DFT results

crystal	system	theory	remark	result
(2×1) Si(100) with one hydrogen atom chemisorbed on each atom of the surface dimers	etch step (*Si)2(*SiH)CF + HF(g) → (*Si)(*SiH)CHF + *SiF (HF breaking the C-Si back bond; C in place of the reacting Si atom), cell area 1.18 nm²	transition-state theory on r²SCAN+rVV10	this method missed its lab check on barriers	common logarithm of the rate in s⁻¹ per empty site for crossing the barrier from the gas at 1 Torr and 25 °C -18.0; common logarithm of the rate in s⁻¹ per empty site for crossing the barrier from the gas at 1 Torr and 250 °C -9.0; common logarithm of the rate in s⁻¹ per empty site for crossing the barrier from the gas at 1 Torr and 600 °C -4.1; log10 of the elementary-step rate constant in s⁻¹ from the adsorbed state at T = 25 °C -14.7; log10 of the elementary-step rate constant in s⁻¹ from the adsorbed state at T = 250 °C -3.1; log10 of the elementary-step rate constant in s⁻¹ from the adsorbed state at T = 600 °C 3.1
α-cristobalite SiO2(101) with 4.9 single silanols per nm²	reaction O-Hf(NEt2)3* + H2S → O-Hf(NEt2)2(SH)* + HNEt2 (co-reactant's ligand exchange; following O-H* + Hf(NEt2)4 → O-Hf(NEt2)3* + HNEt2; the grafted Hf is bonded to one O and one OH of the surface), 1.63 nm² cell	transition-state theory on ωB97M-V//r²SCAN+rVV10	r2SCAN+rVV10 missed its lab check on barriers; a higher saddle may lie on the way; a lower path may exist	lg(r/s⁻¹) per free surface site, gas → TS, 1 Torr, 100 °C -4.5; lg(r/s⁻¹) per free surface site, gas → TS, 1 Torr, 200 °C -3.0; lg(r/s⁻¹) per free surface site, gas → TS, 1 Torr, 300 °C -1.9; lg(r/s⁻¹) per free surface site, gas → TS, 1 Torr, 400 °C -1.2; log10 k_ads→TS (k in s⁻¹) at 100 °C 0.5; log10 k_ads→TS (k in s⁻¹) at 200 °C 3.1
clean Ge-terminated Si(001)-(2×1)	reaction Si2H6(g) → SiH3* + SiH3* (dissociative adsorption; the two halves go to neighbouring atoms of two dimers in one row) at whichever two nearby dimer atoms give the lowest path (bare Ge and bare Ge), 2.36 nm² supercell	transition-state theory on rev-vdW-DF2//r²SCAN+rVV10	r2SCAN+rVV10 missed its lab check on barriers; a lower path may exist	lg(r/s⁻¹) per free surface site, gas → TS, 1 Torr, 400 °C -2.3; lg(r/s⁻¹) per free surface site, gas → TS, 1 Torr, 600 °C -1.4; lg(r/s⁻¹) per free surface site, gas → TS, 1 Torr, 800 °C -0.8; lg(r/s⁻¹) per free surface site, gas → TS, 1 Torr, 1000 °C -0.4; log10 k_ads→TS (k in s⁻¹) at 400 °C 4.7; log10 k_ads→TS (k in s⁻¹) at 600 °C 6.3